Simulation summary

## PtPd$_{2}$Ni$_{9}$ in P4/mmm, Zn$_\text{Pt}$, 1 of 4 replaced
PET-OMat-S (machine-learned potential) results
substitutional energy: -0.2 eV

## AgCuS$_{6}$ in C2/m, nanosheet, 1 monolayer
r2SCAN+D3(BJ) results
DOS near E$_{F}$ (about ±0.2 eV): 0.341 states/eV per atom

## Ba$_{6}$PtS$_{5}$ in C2/m, Va$_\text{Ba}^{×}$ (site 2 of 2), supercell size: 36 atoms
r2SCAN results
mean radial displacement of the defect's first coordination shell (positive outward): 0.170 Å
max. displacement of host atoms: 0.284 Å

## CaY$_{2}$Ag$_{6}$ in P6/mmm, Y$_\text{Ag}^{×}$, 27-site supercell, all Δμ = 0 relative to the elemental phases
OFR2 results
remark: doubtful: it includes the strain energy of another functional's geometry
E$_{f}$: 0.8 eV